DFT results

Within r²SCAN, Cs₂O₁₂ScU₃ in R3̄m, no. 166 is found to have a Drude plasma frequency of 1.10 eV, a root-mean-square Fermi velocity of 1.50 ×10⁵ m/s, an electrical resistivity times electron MFP of 66.1 ×10⁻¹⁶ Ω m², a lowest Drude plasma frequency of 0.85 eV, a maximum plasma energy ħω_p of 1.48 eV and a ρλ along the most favorable axis of 40.3 ×10⁻¹⁶ Ω m².

Within r2SCAN+rVV10, Hf₂Sb₃Te in Cm, no. 8 is found to have an electric field gradient (EFG) Vzz at tellurium nuclei of -5.54 ×10²¹ V/m² and a Te quadrupolar asymmetry parameter ηQ of 0.02.

Fe₇Ti in Im3̄m, no. 229 was studied in r²SCAN, where its formation energy equals -0.06 eV per atom.

Sc2CoZn16 in R3m was studied in r²SCAN, where its N(EF) equals 0.33 per eV per atom.